DFT results

Compound, Case, Method, Energy relative to the unstrained structure [meV atom⁻¹], Uniaxial tensile stress (negative in compression) [GPa]
wurtz-stannite Cu2ZnSiS4, under uniaxial strain of +4.5% in the [010] direction, MACE-MPA-0 (machine-learned potential), 9.298, 3.572